{"compound": "amorphous InGaZnO4 of low density (5.53 g/cm³)", "system": "O atom (of a hydroxyl; neighbours Zn at 1.87 Å (which has 4 O), Zn at 1.93 Å (4 O); H at 0.989 Å; 0.99 Å from the defect) at interstitial H (charge +1; as a hydroxyl; nearest metals Zn at 2.4 Å, Zn at 2.5 Å, Zn at 2.7 Å, In at 3.1 Å and Ga at 3.4 Å)", "method": "LAK on r²SCAN geometries", "remark": "such values missed their lab check; a learned potential made the glass; includes a lasting rearrangement of the glass; the sign means little, as η is near 1", "nuclear quadrupole coupling constant C_Q of ¹⁷O [MHz]": 4.81, "ηQ": 0.98}
{"compound": "In-Ga-Zn oxide (amorphous, 1:1:4 metal atomic ratio)", "system": "O atom (bonded to 4 Zn; 3.64 Å from the defect) at an O vacancy holding one H (charge +1; as H on metal; the missing O was bonded to 1 Ga and 2 Zn; nearest metals Zn at 1.9 Å, Ga at 1.9 Å, Zn at 2.3 Å, Zn at 3.5 Å and In at 3.6 Å)", "method": "HSE06 on r²SCAN geometries", "remark": "such values missed their lab check; a learned potential made the glass; the sign means little, as η is near 1", "nuclear quadrupole coupling constant C_Q of ¹⁷O [MHz]": 2.34}
{"compound": "amorphous In-Ga-Zn oxide (In:Ga:Zn = 1:3:2)", "system": "O atom (bonded to 2 Ga and 1 Zn; to 1 In, 2 Ga and 1 Zn without the defect; 3.10 Å from the defect) at interstitial H (charge -1; as a hydroxyl; nearest metals Ga at 2.4 Å, Zn at 2.5 Å, In at 3.1 Å, Ga at 3.4 Å and Zn at 3.7 Å)", "method": "LAK on r²SCAN geometries", "remark": "such values missed their lab check; a learned potential made the glass; it may ionize in a larger cell; metals trap two of the electrons, and in HSE06 such forms are almost never as stable as charge +1", "nuclear quadrupole coupling constant C_Q of ¹⁷O [MHz]": -5.31}
{"compound": "amorphous indium zinc oxide with an atomic In:Zn ratio of 1:1", "system": "O atom (bonded to 1 In and 2 Zn; 2.89 Å from the defect) at an O vacancy holding two H (charge +2; as one H on metal and a hydroxyl; the missing O was bonded to 4 In; nearest metals In at 2.0 Å, In at 2.1 Å, In at 2.4 Å, In at 2.6 Å and In at 3.5 Å)", "method": "DFT (r2SCAN)", "remark": "such values missed their lab check; a learned potential made the glass", "nuclear quadrupole coupling constant C_Q of ¹⁷O [MHz]": 3.95, "ηQ": 0.86}
{"compound": "amorphous indium zinc oxide with an atomic In:Zn ratio of 1:3", "system": "O atom (bonded to 1 In and 3 Zn; 3.09 Å from the defect) at an O vacancy holding one H (charge -1; as H on metal; the missing O was bonded to 1 In and 3 Zn; nearest metals In at 1.4 Å, Zn at 1.8 Å, Zn at 2.1 Å, Zn at 2.7 Å and Zn at 3.3 Å)", "method": "HSE06 on r²SCAN geometries", "remark": "such values missed their lab check; a learned potential made the glass; it may ionize in a larger cell; metals trap two of the electrons, and in HSE06 such forms are almost never as stable as charge +1", "nuclear quadrupole coupling constant C_Q of ¹⁷O [MHz]": -2.81}
{"compound": "amorphous indium gallium oxide with an atomic In:Ga ratio of 1:5", "system": "O atom (bonded to 1 In and 2 Ga; 2.74 Å from the defect) at interstitial H (charge -1; as H on metal; nearest metals Ga at 1.6 Å, Ga at 2.6 Å, Ga at 3.1 Å, Ga at 3.2 Å and Ga at 3.3 Å)", "method": "DFT (r2SCAN)", "remark": "such values missed their lab check; a learned potential made the glass; usually not the lowest form at this charge", "nuclear quadrupole coupling constant C_Q of ¹⁷O [MHz]": 4.47, "ηQ": 0.12}